Simulation summary

| formula | space group | system | functional | remark | result |
|---|---|---|---|---|---|
| ruthenium metal | P63/mmc, #194 | P substituting for Ru at the I1 intrinsic stacking fault on (0001) | RPBE on r²SCAN geometries | not checked against measurements | segregation energy at the site closest to the fault plane (negative = bound) -0.239 eV |
| silicon carbide | F-43m, #216 | S_C at the (111) CTB, rotation-type twin, total supercell charge 0 | PBEsol on r²SCAN geometries | not checked against measurements; the reference site may not be converged; the charge may not stay on the guest | segregation energy at the site closest to the fault plane (negative = bound) 0.418 eV; E_seg at the most stable site near the fault, negative for binding 0.163 eV |